Simulation summary

According to r2SCAN+U, NiRhO4 in P2/m has a plasma frequency of 3.06 eV, a rms Fermi velocity of 2.80 ×10⁵ m/s, a resistivity times mean free path of 16.2 ×10⁻¹⁶ Ω m², a lowest plasma frequency of 2.26 eV, a highest plasma frequency of 3.43 eV and a resistivity times mean free path along best axis of 13.4 ×10⁻¹⁶ Ω m². According to DFT-r2SCAN, AgCu2GeS4 in I-42m has a plasma frequency of 2.46 eV, a rms Fermi velocity of 2.33 ×10⁵ m/s, a resistivity times mean free path of 21.4 ×10⁻¹⁶ Ω m², a lowest plasma frequency of 2.29 eV, a highest plasma frequency of 2.54 eV and a resistivity times mean free path along best axis of 19.9 ×10⁻¹⁶ Ω m². According to r2SCAN+rVV10, LaPtSb in P3m1 has a plasma frequency of 2.68 eV, a rms Fermi velocity of 4.00 ×10⁵ m/s, a resistivity times mean free path of 33.2 ×10⁻¹⁶ Ω m², a lowest plasma frequency of 2.34 eV, a highest plasma frequency of 2.84 eV and a resistivity times mean free path along best axis of 27.2 ×10⁻¹⁶ Ω m². At the DFT-r2SCAN level, Mo3Sb7 in Im-3m shows a plasma frequency of 2.33 eV, a rms Fermi velocity of 2.33 ×10⁵ m/s and a resistivity times mean free path of 22.9 ×10⁻¹⁶ Ω m². At the r2SCAN+U level, BiMn(AsO4)2 in I-4m2 shows a plasma frequency of 2.19 eV, a rms Fermi velocity of 2.69 ×10⁵ m/s, a resistivity times mean free path of 29.3 ×10⁻¹⁶ Ω m², a lowest plasma frequency of 0.42 eV, a highest plasma frequency of 2.67 eV and a resistivity times mean free path along best axis of 19.8 ×10⁻¹⁶ Ω m². At the DFT-r2SCAN level, orthorhombic ZrPd in Cmcm, no. 63 shows a plasma frequency of 3.50 eV, a rms Fermi velocity of 4.29 ×10⁵ m/s, a resistivity times mean free path of 18.2 ×10⁻¹⁶ Ω m², a lowest plasma frequency of 3.25 eV, a highest plasma frequency of 3.75 eV and a resistivity times mean free path along best axis of 15.4 ×10⁻¹⁶ Ω m². At the r2SCAN+rVV10 level, monoclinic ordered Hf$_{2}$Te$_{2.5}$S$_{0.5}$ in C2/m, no. 12 shows a plasma frequency of 2.65 eV, a rms Fermi velocity of 5.19 ×10⁵ m/s, a resistivity times mean free path of 38.3 ×10⁻¹⁶ Ω m², a lowest plasma frequency of 0.77 eV, a highest plasma frequency of 4.18 eV and a resistivity times mean free path along best axis of 16.1 ×10⁻¹⁶ Ω m². According to DFT-r2SCAN, orthorhombic Tb$_{2}$Al$_{3}$Ge$_{4}$ in Cmce, no. 64 has a plasma frequency of 3.58 eV, a rms Fermi velocity of 6.44 ×10⁵ m/s, a resistivity times mean free path of 28.1 ×10⁻¹⁶ Ω m², a lowest plasma frequency of 1.84 eV, a highest plasma frequency of 5.07 eV and a resistivity times mean free path along best axis of 17.4 ×10⁻¹⁶ Ω m². At the DFT-r2SCAN level, orthorhombic YAg$_{2}$Zn in Cmcm, no. 63 shows a plasma frequency of 4.97 eV, a rms Fermi velocity of 5.58 ×10⁵ m/s, a resistivity times mean free path of 12.1 ×10⁻¹⁶ Ω m², a lowest plasma frequency of 4.72 eV, a highest plasma frequency of 5.23 eV and a resistivity times mean free path along best axis of 10.6 ×10⁻¹⁶ Ω m². At the r2SCAN+rVV10 level, tetragonal Sn$_{4}$TeSe$_{4}$ in I4/m, no. 87 shows a plasma frequency of 3.61 eV, a rms Fermi velocity of 5.75 ×10⁵ m/s, a resistivity times mean free path of 23.5 ×10⁻¹⁶ Ω m², a lowest plasma frequency of 3.45 eV, a highest plasma frequency of 3.90 eV and a resistivity times mean free path along best axis of 19.6 ×10⁻¹⁶ Ω m². At the DFT-r2SCAN level, T-50 boron shows a plasma frequency of 2.94 eV, a rms Fermi velocity of 3.11 ×10⁵ m/s, a resistivity times mean free path of 19.9 ×10⁻¹⁶ Ω m², a lowest plasma frequency of 2.36 eV, a highest plasma frequency of 3.84 eV and a resistivity times mean free path along best axis of 13.7 ×10⁻¹⁶ Ω m². At the DFT-r2SCAN level, monoclinic ScPd$_{3}$Ge$_{2}$ in C2/m, no. 12 shows a plasma frequency of 2.72 eV, a rms Fermi velocity of 2.98 ×10⁵ m/s, a resistivity times mean free path of 22.9 ×10⁻¹⁶ Ω m², a lowest plasma frequency of 2.08 eV, a highest plasma frequency of 3.30 eV and a resistivity times mean free path along best axis of 16.2 ×10⁻¹⁶ Ω m².